First-principles data

rev-vdW-DF2 predicts that gaseous Zn(hmds)2 (from the solid, SG P21/c, 4 formula units in the primitive cell) has a lowest harmonic wavenumber of 8 cm-1. rev-vdW-DF2 predicts that gaseous Mg(C2H12B2N)2(thf) (C2H12B2N has SMILES [BH3-][N+]([BH3-])(C)C) (from the crystal with space group Cc, 2 formula units per primitive cell) has a lowest harmonic wavenumber of 35 cm-1.